Relaxed structures from a DFT study of these cases:
- atomic B on the W(110) surface; 1.8 B atoms/nm²
- subsurface interstitial B under the W(110) surface; 1.8 B atoms/nm²
- inward diffusion of B at the W(110) surface; 1.8 B atoms/nm²
- outward diffusion of B at the W(110) surface; 1.8 B atoms/nm²
- the transition state for diffusion of B into the W(110) surface; 1.8 B atoms/nm²

They can include metastable forms, forms that only their symmetry keeps from distorting, and reference structures, such as a clean host or a free molecule. Many lattices were held, and may come from another functional. Learned potentials proposed many of the starting structures, and made any amorphous part.

A slab (1 B and 48 W atoms), relaxed in rev-vdW-DF2 with the first 16 atoms held:
49
Lattice="7.7703 0 0 -2.5901 7.3259 0 0 0 24.7" pbc="T T F"
W 0 0 5.5
W 2.59 0.916 5.5
W 5.18 1.831 5.5
W 0 2.747 5.5
W 2.59 3.663 5.5
W 5.18 4.579 5.5
W 0 5.494 5.5
W 2.59 6.41 5.5
W 3.885 0 7.743
W 6.475 0.916 7.743
W 1.295 1.831 7.743
W 3.885 2.747 7.743
W -1.295 3.663 7.743
W 1.295 4.579 7.743
W 3.885 5.494 7.743
W -1.295 6.41 7.743
W 2.59 0.916 9.985
W 5.181 1.832 9.991
W 0 2.747 9.991
W 2.591 3.664 9.991
W 5.18 4.579 9.987
W -0.001 5.494 9.991
W 2.59 6.41 9.99
W -2.591 7.325 9.991
W 3.884 0.001 12.226
W 6.475 0.916 12.227
W 1.297 1.83 12.226
W 3.885 2.746 12.233
W -1.294 3.662 12.229
W 1.295 4.579 12.227
W 3.884 5.496 12.229
W -1.294 6.411 12.233
W 0.032 2.725 14.444
W 2.559 6.433 14.444
W 2.59 0.916 14.504
W 5.184 1.841 14.489
W 2.598 3.67 14.489
W 5.18 4.579 14.47
W -0.008 5.488 14.489
W 5.177 7.316 14.489
W 3.866 0.014 16.64
W 6.475 0.916 16.645
W 1.315 1.818 16.639
W -1.222 3.612 16.643
W 1.295 4.579 16.645
W 3.812 5.547 16.643
W 3.93 2.811 16.742
W -1.34 6.347 16.742
B 5.18 4.579 17.916

A slab (1 B and 48 W atoms), relaxed in rev-vdW-DF2 with the first 16 atoms held:
49
Lattice="7.7703 0 0 -2.5901 7.3259 0 0 0 24.7" pbc="T T F"
W 0 0 5.5
W 2.59 0.916 5.5
W 5.18 1.831 5.5
W 0 2.747 5.5
W 2.59 3.663 5.5
W 5.18 4.579 5.5
W 0 5.494 5.5
W 2.59 6.41 5.5
W 3.885 0 7.743
W 6.475 0.916 7.743
W 1.295 1.831 7.743
W 3.885 2.747 7.743
W -1.295 3.663 7.743
W 1.295 4.579 7.743
W 3.885 5.494 7.743
W -1.295 6.41 7.743
W 0.001 0.002 9.99
W 2.593 0.92 9.994
W 5.177 1.83 9.992
W 0.005 2.742 9.988
W 2.589 3.66 9.992
W 5.18 4.579 9.985
W 0.001 5.496 9.99
W 2.583 6.413 9.988
W 3.881 0.002 12.248
W 6.468 0.913 12.236
W 1.298 1.828 12.248
W 3.883 2.744 12.239
W -1.283 3.652 12.206
W 1.295 4.571 12.236
W 3.87 5.502 12.206
W -1.284 6.426 12.214
W 5.248 4.674 14.331
W 7.742 0.013 14.492
W 2.578 0.898 14.524
W 5.152 1.826 14.543
W -0.026 2.736 14.489
W 2.594 3.634 14.543
W 0.021 5.472 14.492
W 2.588 6.382 14.489
B 4.429 3.516 15.864
W 6.473 3.617 16.648
W 3.843 5.477 16.648
W 6.392 0.884 16.727
W 1.179 1.775 16.677
W 1.293 4.489 16.727
W -1.323 6.37 16.66
W 1.28 7.198 16.677
W 3.619 2.371 17.285

A slab (1 B and 48 W atoms), relaxed in rev-vdW-DF2 with the first 16 atoms held:
49
Lattice="7.7703 0 0 -2.5901 7.3259 0 0 0 24.7" pbc="T T F"
W 0 0 5.5
W 2.59 0.916 5.5
W 5.18 1.831 5.5
W 0 2.747 5.5
W 2.59 3.663 5.5
W 5.18 4.579 5.5
W 0 5.494 5.5
W 2.59 6.41 5.5
W 3.885 0 7.743
W 6.475 0.916 7.743
W 1.295 1.831 7.743
W 3.885 2.747 7.743
W -1.295 3.663 7.743
W 1.295 4.579 7.743
W 3.885 5.494 7.743
W -1.295 6.41 7.743
W 2.59 0.916 10.004
W 5.186 1.832 9.998
W 0.034 2.723 9.952
W 2.589 3.669 9.998
W 5.18 4.579 10.034
W 0.001 5.488 9.998
W 2.557 6.434 9.952
W 5.174 7.325 9.998
W 3.84 0.032 12.262
W 6.475 0.916 12.264
W 1.341 1.799 12.262
W 3.904 2.773 12.263
W -0.992 3.449 12.256
W 1.295 4.579 12.264
B 5.181 4.579 12.26
W 3.583 5.708 12.256
W -1.313 6.384 12.263
W 2.59 0.915 14.531
W 5.188 1.835 14.537
W 2.591 3.671 14.537
W 5.18 4.578 14.501
W -0.001 5.486 14.537
W 5.173 7.322 14.537
W 0.037 2.721 14.585
W 2.553 6.436 14.585
W 3.873 0.008 16.722
W 6.476 0.915 16.717
W 1.308 1.822 16.722
W 3.894 2.759 16.692
W -1.292 3.661 16.715
W 1.296 4.578 16.717
W 3.883 5.495 16.715
W -1.303 6.397 16.692

A slab (1 B and 48 W atoms), relaxed in rev-vdW-DF2 with the first 16 atoms held:
49
Lattice="7.7703 0 0 -2.5901 7.3259 0 0 0 24.7" pbc="T T F"
W 0 0 5.5
W 2.59 0.916 5.5
W 5.18 1.831 5.5
W 0 2.747 5.5
W 2.59 3.663 5.5
W 5.18 4.579 5.5
W 0 5.494 5.5
W 2.59 6.41 5.5
W 3.885 0 7.743
W 6.475 0.916 7.743
W 1.295 1.831 7.743
W 3.885 2.747 7.743
W -1.295 3.663 7.743
W 1.295 4.579 7.743
W 3.885 5.494 7.743
W -1.295 6.41 7.743
W 7.747 0.015 9.959
W 2.608 0.941 9.97
W 5.175 1.832 10.016
W -0.005 2.747 9.998
W 2.592 3.659 10.016
W 5.177 4.574 10.003
W 0.022 5.477 9.959
W 2.591 6.405 9.998
W -1.181 6.572 12.026
W 6.469 0.881 12.261
W 1.263 1.856 12.26
W 3.854 2.703 12.286
W 6.432 3.639 12.282
W 1.265 4.561 12.261
W 3.877 5.446 12.282
W 1.329 7.304 12.26
B 5.761 5.4 13.417
W 2.527 0.827 14.536
W -0.1 5.406 14.539
W 5.13 7.202 14.539
W 5.124 1.67 14.57
W -0.091 2.648 14.573
W 2.457 3.557 14.57
W 2.527 6.291 14.573
W 4.968 4.278 14.867
W 1.211 1.694 16.722
W -1.381 6.288 16.748
W 1.194 7.201 16.722
W 6.386 0.788 16.754
W 3.76 2.57 16.811
W 6.439 3.494 16.832
W 1.204 4.452 16.754
W 3.738 5.404 16.832

A slab (1 B and 48 W atoms), relaxed in rev-vdW-DF2 with the first 16 atoms held:
49
Lattice="7.7703 0 0 -2.5901 7.3259 0 0 0 24.7" pbc="T T F"
W 0 0 5.5
W 2.59 0.916 5.5
W 5.18 1.831 5.5
W 0 2.747 5.5
W 2.59 3.663 5.5
W 5.18 4.579 5.5
W 0 5.494 5.5
W 2.59 6.41 5.5
W 3.885 0 7.743
W 6.475 0.916 7.743
W 1.295 1.831 7.743
W 3.885 2.747 7.743
W -1.295 3.663 7.743
W 1.295 4.579 7.743
W 3.885 5.494 7.743
W -1.295 6.41 7.743
W 7.768 0.001 9.992
W 2.587 0.911 10.001
W 5.173 1.837 9.984
W 0 2.747 9.982
W 2.598 3.658 9.984
W 5.184 4.584 10.002
W 0.002 5.493 9.992
W 2.59 6.41 9.982
W 6.436 0.943 12.189
W 1.286 1.827 12.234
W 3.885 2.746 12.246
W -1.287 3.667 12.234
W 1.334 4.55 12.189
W 3.886 5.503 12.234
W 1.294 7.316 12.234
W -1.295 6.41 12.281
W 7.453 0.223 14.509
W 2.571 0.888 14.518
W 5.128 1.866 14.507
W 0 2.746 14.515
W 2.641 3.625 14.507
W 5.197 4.602 14.517
W 0.316 5.27 14.509
B -1.296 6.408 14.501
W 2.589 6.409 14.515
W 1.293 1.831 16.687
W 3.884 2.745 16.698
W -1.293 3.661 16.685
W 3.882 5.495 16.685
W -1.295 6.41 16.66
W 1.296 7.324 16.687
W 6.439 0.941 16.792
W 1.331 4.553 16.792
